Computed values

According to PBEsol, orthorhombic BiGaAg₆ (Pmm2) (-2.25% biaxial strain in the (001) plane) has a density of electronic states g(E) within roughly 0.2 eV on either side of the Fermi level of 0.292 states/eV per atom and an average in-plane stress (σ_xx + σ_yy)/2 (tensile > 0) of -2.666 GPa.

At the r2SCAN level, orthorhombic WTa (Cmmm) shows a density of electronic states g(E) within roughly 0.2 eV on either side of the Fermi level of 0.750 states/eV per atom and an avg. Fermi velocity v_F of 6.297 10⁵ m/s.

According to PBEsol, MoP (P63/mmc) has a density of electronic states g(E) within roughly 0.2 eV on either side of the Fermi level of 0.975 states/eV per atom and a relative energy E_rel vs. the WC-type polymorph of 675.7 meV/atom.

According to WC, orthorhombic Sn₄IrLa₂ (Amm2) has a density of electronic states g(E) within roughly 0.2 eV on either side of the Fermi level of 0.567 states/eV per atom.

At the r2SCAN+rVV10 level, monoclinic SnNbS₂Se₂ (Cm) (+5.4% shear strain between [010] and [100]) shows a density of electronic states g(E) within roughly 0.2 eV on either side of the Fermi level of 0.374 states/eV per atom.

At the PBE level, rock-salt YSb (Fm-3m) shows a density of electronic states g(E) within roughly 0.2 eV on either side of the Fermi level of 0.144 states/eV per atom.

According to PBEsol, NbRu2Ag (Fm-3m) has a density of electronic states g(E) within roughly 0.2 eV on either side of the Fermi level of 1.219 states/eV per atom and an avg. Fermi velocity v_F of 3.314 10⁵ m/s.

At the LDA+SOC level, hexagonal NbP (P6̄m2) shows a density of electronic states g(E) within roughly 0.2 eV on either side of the Fermi level of 0.264 states/eV per atom and an avg. Fermi velocity v_F of 3.033 10⁵ m/s.

According to rSCAN, Au has a density of electronic states g(E) within roughly 0.2 eV on either side of the Fermi level of 0.270 states/eV per atom and an avg. Fermi velocity v_F of 14.33 10⁵ m/s.

At the LDA level, trigonal V₂SSe₃ (P3m1) (-2% biaxial strain in the (0001) plane) shows a density of electronic states g(E) within roughly 0.2 eV on either side of the Fermi level of 0.910 states/eV per atom, a spin polarization ratio near the Fermi energy of -4.35 % and a maximum site-projected spin moment of 0.377 μ_B.

According to PBEsol, tetragonal Al₂RhIr (P4/mmm) (-1% biaxial strain in the (001) plane) has a density of electronic states g(E) within roughly 0.2 eV on either side of the Fermi level of 0.324 states/eV per atom, an avg. Fermi velocity v_F of 4.164 10⁵ m/s, an elastic strain energy of 2.953 meV/atom and an average in-plane stress (σ_xx + σ_yy)/2 (tensile > 0) of -3.213 GPa.

According to PBEsol, Au3In4Sn2 (P-3m1) (+0.75% uniaxial strain along [0001]) has a density of electronic states g(E) within roughly 0.2 eV on either side of the Fermi level of 0.353 states/eV per atom, an elastic strain energy of 0.187 meV/atom and an applied uniaxial stress (σ > 0 for tension) of 0.485 GPa.

According to LDA, orthorhombic NiFeB₂ (Pmn2₁) (+1.5% uniaxial strain along [100], other dimensions held) (remark: doubtful) has a density of electronic states g(E) within roughly 0.2 eV on either side of the Fermi level of 0.348 states/eV per atom.

At the r2SCAN level, monoclinic NiPt₃Ge₂Si₂ (Pm) shows a density of electronic states g(E) within roughly 0.2 eV on either side of the Fermi level of 0.257 states/eV per atom.

At the optB86b-vdW level, cubic AlGaAu (F4̄3m) shows a density of electronic states g(E) within roughly 0.2 eV on either side of the Fermi level of 0.299 states/eV per atom and an avg. Fermi velocity v_F of 11.22 10⁵ m/s.

According to rev-vdW-DF2, orthorhombic Ta₃W₂ (Fmmm) (-3% uniaxial strain along [100]) has a density of electronic states g(E) within roughly 0.2 eV on either side of the Fermi level of 0.832 states/eV per atom.

According to PBE, orthorhombic NbWO₄ (Cmmm) (at 4 GPa) has a density of electronic states g(E) within roughly 0.2 eV on either side of the Fermi level of 0.510 states/eV per atom.

At the PBE level, Mg3Cu5 (C222) (+2% uniaxial strain along [001]) shows a density of electronic states g(E) within roughly 0.2 eV on either side of the Fermi level of 0.313 states/eV per atom.

According to r2SCAN, a two-dimensional structure of ReMoSe₄ (+1.6% uniaxial strain in its plane, at right angles to a shortest lattice vector, other dimensions held) has a density of electronic states g(E) within roughly 0.2 eV on either side of the Fermi level of 0.481 states/eV per atom.

According to LDA, orthorhombic AgW (Cmmm) (remark: doubtful) has a density of electronic states g(E) within roughly 0.2 eV on either side of the Fermi level of 0.629 states/eV per atom and an avg. Fermi velocity v_F of 5.817 10⁵ m/s.

At the BLYP level, a two-dimensional structure of VCl₃ (+1.2% biaxial strain in its plane) shows a density of electronic states g(E) within roughly 0.2 eV on either side of the Fermi level of 0.712 states/eV per atom, a spin polarization ratio near the Fermi energy of 100 %, a maximum site-projected spin moment of 2.062 μ_B, an elastic strain energy of 1.398 meV/atom and an avg. in-plane σ_2D (tension > 0) of 0.493 N/m.

According to MS2, PtSn4 (Ccce) (+3% uniaxial strain along [001], other dimensions held) has a density of electronic states g(E) within roughly 0.2 eV on either side of the Fermi level of 0.301 states/eV per atom.

At the PW91 level, cubic SnAuNi₂ (Fm3̄m) shows a density of electronic states g(E) within roughly 0.2 eV on either side of the Fermi level of 0.518 states/eV per atom and an avg. Fermi velocity v_F of 6.816 10⁵ m/s.

At the PBEsol level, rhombohedral Al₄Ni₃Pt (R3) (on the lattice of PtNi3Si4) (remark: doubtful) shows a density of electronic states g(E) within roughly 0.2 eV on either side of the Fermi level of 0.236 states/eV per atom.